Calculated properties

crystal, symmetry, system, functional, median optical excitation energy [eV]
PbSeS, "P2_12_12, #18", 2/2 superlattice, GGA-PBEsol, 2.639
AgCuCdSnS4, "I-4, #82", -, r2SCAN meta-GGA, 3.985
MgCu2SnSe2S2, "P222, #16", 2/2 superlattice, r2SCAN meta-GGA, 3.225
rhombohedral KNbO3, "R3m, #160", -, r2SCAN meta-GGA, 6.145